Calculated properties

Task: estimate the r2SCAN+rVV10 result for Ni2HfS4 [No. 12].
Answer: magnetic moment per atom 0.0 Bohr magnetons per atom

Q: What does r²SCAN give for M'-YTaO4?
A: The magnetic moment per atom is 0.0 Bohr magnetons per atom.

Q: What does r2SCAN+rVV10 give for CoSbS [No. 29]?
A: The magnetic moment per atom is 0.0 Bohr magnetons per atom.

Q: What does r2SCAN+D4 give for La2TeI4 [No. 11]?
A: The magnetic moment per atom is 0.0 Bohr magnetons per atom.